DFT-LDA predicts that a (100) slab of TiCo$_{2}$NiSi$_{2}$ [Pmn2$_{1}$] (5.4 Å thick layer) has an E$_{vac}$ − E$_{F}$ of 4.81 eV.

DFT (PBEsol) gives In$_{2}$SbBi [I-42d] an atomic volume of 36.3 Å³ per atom.

DFT-LDA gives fluorine-site bromine ($\mathrm{Br_{F}}$) in K$_{2}$TlGaF$_{6}$ [R-3] (1 of 18 replaced) (remark: doubtful: it includes the strain energy of another functional's geometry) a substitution energy of 2.30 eV.

DFT (PBEsol) predicts that Ti$_{4}$SbN$_{2}$S [P-6m2] (remark: without LO-TO splitting) has a highest optical phonon frequency at Γ of 585 1/cm.

MEAM (force field) gives a (001) slab of Pt$_{5}$Ni$_{4}$ [C2/m] (7.6 Å thick layer) a specific surface energy of 1.84 J/m2.

MACE-MPA-0 (machine-learned potential) predicts that La$_{2}$PtPdAsP [Cm] has a bulk elastic modulus of 99 GPa.

rev-vdW-DF2 gives the (11-20) surface of TaCu2 [P6/mmm] (6.3 Å film) an E$_{vac}$ − E$_{F}$ of 5.16 eV.

r2SCAN meta-GGA predicts that neutral antisite scandium on the rhodium sublattice ($\mathrm{Sc_{Rh}}$) (14-fold site) in ScRh$_{4}$Ga$_{3}$ [R-3m] (32-atom simulation cell) has an electronic density of states near the Fermi level (within about 0.4 eV) of 0.359 states/eV per atom.

r2SCAN meta-GGA gives a (110) slab of Ba$_{3}$O$_{2}$ [I4$_{1}$md] (5.5 Å thick layer) an electronic density of states near the Fermi level (within about 0.2 eV) of 0.530 states/eV per atom.

EV93 predicts that a neutral zirconium vacancy defect ($\mathrm{Vac_{Zr}}$) (4-fold site) in MgZr$_{2}$Rh [P4mm] (32-atom simulation cell) has an electronic density of states near the Fermi level (within about 0.4 eV) of 0.761 states/eV per atom.

DFT (PBEsol) gives Ta$_{6}$RhPt$_{5}$ [Immm] a bulk elastic modulus of 270 GPa.

DFT-LDA gives NiGe2 [Fm-3m] an electronic density of states near the Fermi level (within about 0.4 eV) of 0.385 states/eV per atom.